{"formula": "SiO2(101) (α-cristobalite, 4.9 single silanols/nm²)", "case": "band of the Si-O stretch of O bonded to Hf and Si (mixed with the Hf-O stretch of O bonded to Hf and Si; motion of the slab's own bonds; one mode per cell) at the reacting site before the step O-Hf(C5H5)(NMe2)2* → O-HfH(C5H5)(NMe2)* + MeN=CH2 (earlier: HfCp(NMe2)3 binds at O-H and loses NMe2 as HNMe2), in-plane cell area of 1.6 nm²", "xc": "r2SCAN+rVV10", "average length of the stretching bonds [Å]": 1.598, "bond-projected interatomic force constant in Cartesian coordinates [eV/Å²]": 27.9, "share of the assigned vibration in the band [%]": 59}
{"formula": "bare α-Al2O3(0001)", "case": "band of the symmetric Si-C stretch of CH3 bonded to Si (mixed with the motion of the slab's own bonds; one mode per cell) at the reacting site after the step SiMe3(NMe2) → SiMe3* + NMe2*, 1.4 nm² cell", "xc": "r2SCAN+rVV10", "remark": "the product may have lower forms", "average length of the stretching bonds [Å]": 1.863, "bond-projected interatomic force constant in Cartesian coordinates [eV/Å²]": 14.8, "share of the assigned vibration in the band [%]": 38}
{"formula": "otherwise H-terminated Si(001)-2×1", "case": "band of the Ge-H stretch of GeH bonded to Ge and two Si (one mode per cell) at the reacting site after the step GeH4(g) → GeH3* + H* (at the two atoms of one dimer (bare Ge and bare Ge)), in-plane cell area of 2.4 nm²", "xc": "GGA-PBEsol", "remark": "the product may have lower forms", "average length of the stretching bonds [Å]": 1.547}
{"formula": "hydroxylated m-HfO2(-111) with 2.3 terminal and 2.3 bridging OH groups per nm²", "case": "band of the Hf-O stretch of OH bonded to Hf (mixed with the motion of the slab's own bonds; torsion of OH bonded to Hf; one mode per cell) at the reacting site before the step O-H* + HfCl4 → O-HfCl3* + HCl, in-plane cell area of 1.3 nm²", "xc": "rev-vdW-DF2", "average length of the stretching bonds [Å]": 2.050}
{"formula": "H/Ge(110) (H-capped everywhere but the reacting site)", "case": "band of the antisymmetric C-H stretch of CH3 bonded to Si (2 modes per cell) at the reacting site after the step SiH3CH3(g) → SiH2CH3* + H* (at two bonded surface atoms (bare Ge and bare Ge)), in-plane cell area of 1.4 nm²", "xc": "GGA-PBEsol", "remark": "the product may have lower forms", "average length of the stretching bonds [Å]": 1.103}
{"formula": "β-Si3N4(0001) with 6.0 NH2 and 6.0 NH per nm²", "case": "band of the N-H stretch of weakly hydrogen-bonded NH bonded to two Si (2 modes per cell) at the reacting site before the step N-H* + MoF6 → N-MoF5* + HF, 1.5 nm² cell", "xc": "r2SCAN+rVV10", "average length of the stretching bonds [Å]": 1.021, "bond-projected interatomic force constant in Cartesian coordinates [eV/Å²]": 38.1, "hydrogen-to-nitrogen distance in the hydrogen bond [Å]": 2.24}
{"formula": "bare ruthenium (0001) substrate", "case": "band of the Mo-Cl stretch of Cl bonded to Mo (mixed with the Ru-O stretch of O bonded to Mo and Ru; one mode per cell) at the reacting site after the step MoO2Cl2 → MoO2Cl* + Cl*, in-plane cell area of 1.0 nm²", "xc": "r2SCAN+rVV10", "remark": "the product may have lower forms", "average length of the stretching bonds [Å]": 2.265, "bond-projected interatomic force constant in Cartesian coordinates [eV/Å²]": 14.0, "share of the assigned vibration in the band [%]": 60}
{"formula": "hydroxylated hexagonal La2O3(0001), with 10.0 OH per nm²", "case": "band of the O-H stretch of OH bonded to three La (8 modes per cell), 1.2 nm² cell", "xc": "r2SCAN+rVV10", "remark": "one of several forms of this termination", "average length of the stretching bonds [Å]": 0.962, "bond-projected interatomic force constant in Cartesian coordinates [eV/Å²]": 49.8}